[HSE] Si (elemental silicon), interstitial B (Bᵢ) diffusion, path: the lowest for long-range travel, charge +1 (remark: a rival form or path lies close; the same calculation in r2SCAN missed its lab check): lowest principal value of the saddle's elastic dipole less the ground state's orientation average (positive if it expands the crystal) = 7.4 eV, middle principal value of the saddle's elastic dipole less the ground state's orientation average (positive if it expands the crystal) = 7.4 eV, highest principal value of the saddle's elastic dipole less the ground state's orientation average (positive if it expands the crystal) = 14.3 eV
[HSE06+rVV10 on r²SCAN+rVV10 geometries] single Sn atom on freestanding 1T-SnS₂ monolayer with one S vacancy in the top S layer (remark: the same calculation in r2SCAN+rVV10 missed its lab check): energy relative to the free atom (at the transition state for passing through) = -1.16 eV, energy relative to an adatom on the pristine sheet (at the transition state for passing through) = 1.11 eV
[HISS] AlN (aluminium nitride), C atom occupying a N lattice site, net spin moment: 1 μB for charge 0, 0 μB for charge -1 (remark: this level is far from its measurements; this method missed its lab check): transition level above valence band (0/-1) = 2.16 eV, transition level below conduction band (0/-1) = 4.45 eV
[GGA-PBEsol] the Ti vacancy on Si/Ti-terminated C49 TiSi2(001), ideal cut (remark: the same calculation in r2SCAN missed its lab check on pure metals' adatoms; a lower path may exist; a lower form of the defect may exist; this ideal face wouldn't be stable in equilibrium): migration barrier (along [100]) = 2.52 eV
[HSE06 on r²SCAN geometries] low-density amorphous structure of InGaZnO₄ at 5.53 grams per cubic centimetre, In atom (neighbours O at 2.06, 2.08, 2.18 and 2.25 Å; nearest metal In at 3.05 Å; 1.88 Å from the defect) at an O vacancy (charge +1; the missing O was bonded to 2 In and 1 Ga; nearest metals In at 1.9 Å, In at 2.2 Å, Ga at 2.9 Å, Ga at 3.2 Å and Zn at 3.2 Å) (remark: a learned potential made the glass; this form is never the stable one in HSE06): net s spin on the atom (in its PAW sphere) = 0.062 electrons, net p spin on the atom (in its PAW sphere) = 0.062 electrons, net d spin on the atom (in its PAW sphere) = 0.012 electrons
[LAK on r²SCAN geometries] amorphous In-Ga oxide (In:Ga = 2:1), O atom (bonded to 2 In and 1 Ga at 1.84 to 2.15 Å), defect-free, quenched sample 1 (remark: such values missed their lab check; a learned potential made the glass): quadrupole coupling C_Q of ¹⁷O = 3.25 MHz
[PBEsol on rescaled r²SCAN geometries] Rh (metallic rhodium) (space group #225), freestanding 1.21-nm-thick (110)-oriented thin film, 9-layer slab (remark: this method missed its lab check on elements' work functions): work function = 4.64 eV
[HSE06 (partly with r²SCAN force constants) + T-matrix and Boltzmann transport] beta-trisilicon tetranitride (space group #176), O at an interstitial site, defect charge -2, conc. 1E20 cm-3, w/o free-carrier scattering, directional avg. (remark: the same calculation in r2SCAN missed its lab check on dopants that give free carriers; the defect's scattering is probably a little low; this method makes the pure crystal's conductivity far too high): lattice thermal conductivity at 300 K (with only the defect's force-constant change, as if it had no mass) = 127 W/(m K)
[ωB97M-V/SMD//B3LYP-D4] cleavage of the Si–O bond in Si(OSiH₃)₂(CH₃)-OSiH₃, a molecular model of low-k organosilicate glass, by aqueous H₃PO₄ + H₃O⁺, direct mechanism with no adduct intermediate, 3 additional explicit waters, preformed etchant complex at 1 mol/L (remark: this method missed its lab check): Gibbs energy barrier at 25 °C (largest rise from the reactants or any minimum reached first) = 70.8 kJ/mol, log10 of the Eyring rate per bond in s⁻¹ (25 °C, 1 mol/L of preassociated etchant) = 0.4
[B2GP-PLYP-D3(BJ)//ωB97X-D3(BJ)] the gas-phase dissociative ionization e⁻ + Re(OH)3 → Re(OH)2⁺ + OH + 2 e⁻ (remark: not checked against measurements; includes a large, rough spin-orbit shift; a ground state's spin is unsure): thermochemical threshold energy at 0 K = 11.61 eV
[rev-vdW-DF2] SiH₃Cl* → SiH₂Cl* + H* on Ni/Si-terminated NiSi(111) (remark: this method missed its lab check; the saddle is mainly another motion than the bond's breaking): activation barrier from the adsorbed reactant = 0.17 eV, energy of the transition state relative to the gas-phase reactant = -0.18 eV
[scalar-relativistic MP2] neutral Ru atom interacting with a neutral I atom in vacuum, lowest electronic state found, relative to the separated-atom limit (remark: not checked against measurements): interaction energy (1.4 Å apart) = 46.10 eV, interaction energy (1.5 Å apart) = 28.71 eV, interaction energy (1.6 Å apart) = 17.48 eV, interaction energy (1.8 Å apart) = 5.095 eV, interaction energy (2 Å apart) = -0.178 eV, interaction energy (2.2 Å apart) = -2.251 eV
[rev-vdW-DF2] the reaction MoO2I2* + AlH2* → AlH2I* + MoO2I* on Mo(110) (remark: this method puts whole depositions too far uphill; a bond is so stretched that an adsorbate may be little more than its pieces): reaction energy (each species adsorbed separately) = -0.16 eV
[HSE] Ge (germanium), substitutional N impurity, at the measured lattice, charge 0, spin 1/2, about C3v symmetry, nucleus: Ge with 4 Ge at 2.44 to 2.49 Å, 2.49 Å from the atom with the most spin, mean of 6 alike (remark: probably depends on the cell's size; sensitive to the k-mesh): net spin on the atom (in its Voronoi cell) = 0.019 electrons, net s spin on the atom (in its PAW sphere) = 0.002 electrons, net p spin on the atom (in its PAW sphere) = 0.004 electrons, net d spin on the atom (in its PAW sphere) = 0.001 electrons
[transition-state theory on ωB97M-V//r²SCAN+rVV10] amorphous HfO₂ with 6.7 OH per 100 Å² of surface, isopropanol adsorbed, supercell area 1.19 nm², p_gas = 10 Pa (remark: not checked against measurements; one patch of a glass that a learned potential made): log10 of the equilibrium fractional coverage by the intact molecule, ignoring reactions (250 °C) = -1.3
[rev-vdW-DF2] reaction Ru(CH3)Cp(CO)2* + O* → Ru(cyclo[CCHCHCHCH])(CH3)(CO)2* + OH* on Ru(0001) (remark: this method missed its lab check): activation barrier from the separately adsorbed reactants = 1.20 eV
[transition-state theory on r²SCAN+rVV10] a-Al₂SiO₅, reaction Si-O + HF → Si-F + H-O of one molecule with one Si-O bond, a single typical 1.63 Å bond between the attacked Si (bound to 4 O) and the leaving O (bound to 2 Si, bond angle 170°) (remark: not checked against measurements; a learned potential made the glass; other bonds change too; the search is unsure in glasses with a metal; the highest of 2 saddles; includes the molecule's move from another atom, where it may react more easily; rough, as the saddle's unstable mode wasn't resolved; no tunnelling or back reaction): log10 of the rate constant in s⁻¹ (once the molecule is beside the bond, 400 °C) = 2.7, log10 of the rate constant in s⁻¹ (once the molecule is beside the bond, 900 °C) = 7.1
[HISS] C dangling bond (backed by three C, a C on a Si site of the top layer) with P in place of the C near the interface of SiO2 on the polar faces of 4H-SiC (model 4), 1.1 Å deep in 4H-SiC, interface 1, Si-face (0001) 4H-SiC/SiO₂ (remark: one site in one model; not checked against measurements): passivation reaction energy (negative if exothermic) exchanging atoms with black P and graphite (Fermi level at mid-gap of 4H-SiC) = -2.99 eV
[PBEsol on r²SCAN geometries] amorphous HfO₂ sandwiched between Ti₃AlC(001) electrodes, mean line of the regular Ti atoms inside the electrode in a stack (remark: one small model of the interface): standard deviation over atoms of the initial-state Ti 2p shift = 0.08 eV
[transition-state theory on optB88-vdW//r²SCAN+rVV10] bare W(110), reaction C6H9* + H2O → hexyne + OH* at a full inhibitor layer of 3-hexyne (bound by hexyne → C6H9* + ½ H2; 3.4 per nm²), 1.48 nm² cell, gas at 10 Pa (remark: r2SCAN+rVV10 missed its lab check on layers' densities and losses; the loss may only thin the layer): log10 of the net rate per site in s⁻¹, ignoring competing reactions (150 °C) = -15.7, log10 of the net rate per site in s⁻¹, ignoring competing reactions (250 °C) = -11.0, log10 of the net rate per site in s⁻¹, ignoring competing reactions (350 °C) = -8.0, log10 of the net rate per site in s⁻¹, ignoring competing reactions (450 °C) = -5.8
[HSE06 + Boltzmann transport with a constant relaxation time] Ni3Ti-type TiPd₃, structure optimized with r2SCAN (remark: the same calculation in r2SCAN missed its lab check on Hall coefficients for a constant mean free path): ordinary weak-field Hall coefficient at 295 K (negative if electron-like) (field along a) = 20.0 ×10⁻¹⁰ m³/C, ordinary weak-field Hall coefficient at 295 K (negative if electron-like) (field along c) = 38.8 ×10⁻¹⁰ m³/C, ordinary weak-field Hall coefficient at 295 K (negative if electron-like) (averaged over directions) = 26.3 ×10⁻¹⁰ m³/C
[LC-ωPBE-D3(BJ)/SMD//B3LYP-D4] HF/AcOH-induced Si–O scission in Si(OSiH₃)F₂-OSiH₃ (a cluster mimicking SiO₂) in aqueous medium, associative reaction path, 1 M etchant as a preformed complex, 3 added explicit waters (remark: this method missed its lab check): Gibbs energy barrier at 25 °C (largest rise from the reactants or any minimum reached first) = 41.3 kJ/mol, log10 of the Eyring rate per bond in s⁻¹ (25 °C, 1 mol/L of preassociated etchant) = 5.6
[r²SCAN+rVV10] SiO₂ (amorphous, surface OH: 4.1 nm⁻²), band of the antisymmetric deformation of CH3 bonded to Si (6 modes per cell) at the reacting site after the step O-H* + SiMe3Cl → O-SiMe3* + HCl, cell covering 1.5 square nanometres (remark: such values missed their lab check in r2SCAN+rVV10; one small patch, and a learned potential made the glass; the product may have lower forms): harmonic wavenumber (intensity-weighted mean) = 1457 cm-1, harmonic wavenumber with D in place of H = 1051 cm-1
[r²SCAN] amorphous phase of In-Ga-Zn-O with 2:1:3 cation stoichiometry, O atom (bonded to 1 In and 3 Zn; 2.47 Å from the defect) at an O vacancy (charge +2; the missing O was bonded to 1 In, 1 Ga and 2 Zn; nearest metals Zn at 2.1 Å, Zn at 2.2 Å, In at 2.4 Å, Ga at 2.5 Å and In at 3.0 Å) (remark: not checked against measurements; a learned potential made the glass; without the cell's charged background, about 0.2 eV higher per unit of positive charge; with the core hole its sign may differ): initial-state O 1s binding-energy shift (relative to its element's mean in the defect-free film) = 0.55 eV, initial-state O 1s binding-energy shift (relative to the same atom without the defect) = 0.56 eV